Calculated properties

compound  system  method  d(Se–Ga) at the TS (bond formed) [Å]  d(H–Sb) at the TS (bond formed) [Å]  d(Se–H) at the TS (bond cleaved) [Å]  lower bound on ν_imag at the transition state [cm^-1]
clean (110) face of GaSb  reaction H2Se(g) → SeH* + H* (dissociative adsorption; SeH goes to the Ga atom and H to the Sb atom) at two bonded surface atoms (bare Ga and bare Sb), A = 1.58 nm² per surface cell  r²SCAN+rVV10  2.51  1.89  2.02  708